Computed values

tetragonal titanium nitride (Ti$_4$N$_5$) (I4/m, no. 87) was studied in r2SCAN with the coupling to phonons, where its Sommerfeld coefficient γ in r2SCAN equals 9.39 mJ/(mol K²).

monoclinic Ag-Al compound Ag$_5$Al$_6$ (C2/m, no. 12) was studied in r²SCAN, where its volume equals 16.4 Å³/atom.